Task: estimate the r2SCAN-D4/SMD//B3LYP-D4 result for the aqueous cleavage of the Y-O bond of Y(OH)2(H2O)-OY(OH)2(H2O) (a cluster model of Y2O3) by water (3 further explicit waters, in pure water, hydrolysis) (remark: this method missed its lab check; the change with temperature is unreliable; rough, as its top isn't a saddle; the metal has fewer neighbors than in many solids, so may react far more easily than its film; the metal may hold too few waters; ωB97M-V's barriers on metals are below measured ones; forms with a further bridge, which can be much lower, were left out).
Answer: lg(k/s⁻¹) per bond from Eyring theory in pure H2O at 80 °C 7.9 and lg(k/s⁻¹) per bond from Eyring theory in pure H2O at 160 °C 8.9

Task: estimate the rev-vdW-DF2 result for Mo(CH3C(O)CHC(CH2)O)(ads) on Mo(321).
Answer: adsorbate Mo–O bond length 1.99 Å and max. C-O bond length (adsorbate) 1.40 Å

Task: estimate the rev-vdW-DF2 result for an adlayer of N(CH3)2 on Si-terminated IrSi(011) (axes b < a < c) (1.57 nm² cell).
Answer: work function at an adsorbate density of 4.4 nm⁻² 3.89 eV, layer-averaged Bader charge of the adsorbates at a surface density of 4.4 nm⁻² -0.71 e, work function at an adsorbate density of 5.1 nm⁻² 3.85 eV and layer-averaged Bader charge of the adsorbates at a surface density of 5.1 nm⁻² -0.71 e

Task: estimate the HSE06 ΔSCF on r2SCAN geometries result for an In atom (neighbours O at 2.07, 2.08, 2.19, 2.29, 2.31 and 2.34 Å; nearest metal Ga at 3.20 Å) in amorphous In-Ga-Zn oxide (In:Ga:Zn = 2:2:1) (defect-free, quenched sample 1) (remark: not checked against measurements; a learned potential made the glass).
Answer: XPS chemical shift ΔE_b of the In 3d level relative to its mean in the defect-free film 0.15 eV

Q: What does PBEsol ΔSCF on r2SCAN+rVV10 geometries give for a C atom (bonded to 3 H and In; C-In 2.16 Å) of intact adsorbed InMe3 on clean m-HfO2(-111) (adsorbed at a surface density of 0.76 × 10¹⁴ per cm²) (remark: its lab check passed, but had no case like this)?
A: The carbon 1s ionisation energy referred to the adsorbate-free surface's vacuum level after calibration against a single measured line is 288.70 eV.

Q: What does HSE06 on r2SCAN geometries give for a Ga atom (neighbours O at 1.83, 1.86 and 1.87 Å; nearest metal Zn at 2.77 Å; 1.63 Å from the defect) with the most spin in its sphere at an O vacancy (charge +1; the missing O was bonded to 3 Ga; nearest metals Ga at 1.6 Å, Ga at 1.9 Å, Ga at 2.2 Å, Zn at 3.4 Å and Ga at 3.5 Å) in amorphous oxide of Ga and Zn in the atomic ratio 2:1 (remark: not checked against measurements; a learned potential made the glass; this method's Ga and In couplings were 30 to 70% too small in two measured radicals; the isotropic part lacks core polarization; this form is never the stable one in HSE06)?
A: The Fermi contact term of the ⁶⁹Ga nucleus is 1304 MHz, the smallest-magnitude principal component of the ⁶⁹Ga HFC tensor is 1240 MHz, the ⁶⁹Ga HFC tensor principal value of intermediate magnitude is 1243 MHz and the largest-magnitude principal value of the ⁶⁹Ga hyperfine tensor is 1428 MHz.

Q: What does harmonic transition-state theory on r2SCAN+rVV10//rev-vdW-DF2 give for MoO(NH3)* → Mo(NH3)* + O* on the Mo/N-terminated β-Mo2N(001) surface (remark: the same calculation in rev-vdW-DF2 missed its lab check on barriers)?
A: The log10 k_fwd (s⁻¹) at 200 °C is 0.4, the log10 k_fwd (s⁻¹) at 300 °C is 2.6, the log10 k_fwd (s⁻¹) at 400 °C is 4.2 and the log10 of the backward rate constant in site⁻¹ s⁻¹ at 300 °C and unit coverages is 9.3.

Q: What does PBE0-D3(BJ) give for the gas-phase reaction Mo(acac)3 → Mo(acac)2(CH3) + CH3C(O)CHCO (acac: acetylacetonate) (remark: the same calculation in ωB97M-V missed its lab check on main-group barriers; the saddle lies below the separated products; a bond opens before this saddle, over an unknown barrier)?
A: The activation enthalpy at 298 K (one step) is 260.8 kJ/mol and the entropy of activation at 298 K and 1 bar for a single step is 11 J/(mol K).

Q: What does HSE06 on r2SCAN geometries give for an O atom (bonded to 3 In and 1 Zn; 2.71 Å from the defect) at interstitial H (charge -1; as H on metal; nearest metals Zn at 1.6 Å, Zn at 1.7 Å, Zn at 2.9 Å, In at 2.9 Å and Ga at 3.0 Å) in a-In–Ga–Zn–O with cation ratio In:Ga:Zn = 5:1:3 (remark: such values missed their lab check; a learned potential made the glass; usually not the lowest form at this charge)?
A: The oxygen-17 quadrupolar coupling C_Q is -1.35 MHz.

Q: What does r2SCAN+rVV10 give for a free-standing (111) film of 5 cation layers cut from polar orthorhombic (Pca21) Hf0.5Zr0.5O2 (polar axis c, Hf and Zr in alternate planes, at -3% biaxial strain, bare, faces named by its polarization as cut) (remark: not checked against measurements; the film left that phase as it relaxed, and what it became depends on the search)?
A: The interlayer spacing between cation layers 1 and 2 (numbered from the positively polarized surface) is 2.991 Å, the interlayer spacing between cation layers 2 and 3 (numbered from the positively polarized surface) is 3.061 Å, the interlayer spacing between cation layers 3 and 4 (numbered from the positively polarized surface) is 3.071 Å and the interlayer spacing between cation layers 4 and 5 (numbered from the positively polarized surface) is 3.054 Å.

Q: What does optB88-vdW//rev-vdW-DF2 give for Ir(CH2CHCH2)3 adsorbed on the CH2CHCH2-precovered (2.8 nm⁻²), Al/Ir-terminated IrAl(110) surface (simulation cell of 1.79 nm² in the surface plane) (remark: the same calculation in rev-vdW-DF2 missed its lab check on clean surfaces)?
A: The chemisorption or physisorption energy (negative if bound) is -0.84 eV.

Q: What does PBEsol ΔSCF on HSE06 geometries give for an N atom (bonded to 3 Si at 1.74 to 1.76 Å; 0.9 Å into the 4H-SiC from the interface) in a stack of nitrided SiO2 film on a 4H-SiC(11-20) substrate (remark: atoms' shifts narrowly missed their lab check; one small model of the interface)?
A: The N 1s binding energy relative to the 4H-SiC valence band maximum, calibrated to one measured line is 396.75 eV.

Q: What does HSE06-D3(BJ)//r2SCAN+rVV10 give for the reaction SiH4 → SiH3* + H* on Ge(100)-p(2×2) (bare surface, buckled dimers) (lateral cell area: 1.28 nm²) (remark: not checked against measurements)?
A: The E(adsorbed products) − E(separated reactants) is -1.61 eV.

Task: estimate the r2SCAN+rVV10 result for the reaction Si-N + NH3 → Si-NH2 + H-N of one molecule with one Si-N bond in Si3N4 in the amorphous state (attack on the Si of an SiN4 unit at one 1.8 Å bond chosen for a low saddle point, leaving N shared by 3 Si at 114° and 115° to that bond) (remark: a learned potential made the glass; other bonds change too; the attacked bond doesn't fully break).
Answer: zero-point energy correction to the transition-state energy relative to the free gas and the empty glass 0.04 eV and ZPE(products) − ZPE(free reactant molecule) − ZPE(empty glass) 0.15 eV

Task: estimate the DFT (r2SCAN) result for Hf0.5Zr0.5O2:(In,Nb) in the polar Pca2₁ phase, on 12.5% and 12.5% of cation sites respectively (no applied stress, one SQS realization with cell contents Hf12Zr12In4Nb4O64) (remark: not checked against measurements).
Answer: mean optical dielectric constant 5.02

Task: estimate the ωB97X-D3(BJ) result for gaseous SiH2FCl (name: chlorofluorosilane).
Answer: q_Hirshfeld(Si) 0.43 e, Hirshfeld charge per H atom -0.06 e, q_Hirshfeld(F) -0.20 e and q_Hirshfeld(Cl) -0.11 e